Computed values

Task: estimate the PBEsol result for ordered Ga₀.₅Al₀.₅Sb (space group F-43m) (remark: doubtful: the gap is so narrow that the bands may be inverted).
Answer: CBM effective mass 0.03 m_e

Q: What does PBEsol give for ZnSiO3 (space group Pnma)?
A: The CBM effective mass is 0.32 m_e.

Q: What does PBE+D3(BJ) give for ordered MoS₁.₅Te₀.₅ (space group Imm2) (+2.25% biaxial strain in the (010) plane, other dimensions held) (remark: doubtful: the gap is so narrow that the bands may be inverted)?
A: The CBM effective mass is 0.58 m_e.

Task: estimate the PBE result for KLiO₈I₂ (space group R-3m) (at 2.5 GPa).
Answer: CBM effective mass 0.47 m_e

Task: estimate the r2SCAN result for ordered Si₂.₅Ge₀.₅N₄ (space group Cc) (-0.8% uniaxial strain along [100]).
Answer: CBM effective mass 0.50 m_e

Q: What does rVV10 give for PbZnS2 (space group P63mc)?
A: The CBM effective mass is 0.31 m_e.

Q: What does PBEsol give for CsLuC₂O₆ (space group C2/c)?
A: The CBM effective mass is 1.05 m_e.

Q: What does WC give for Li2O (space group Pn-3m)?
A: The CBM effective mass is 0.53 m_e.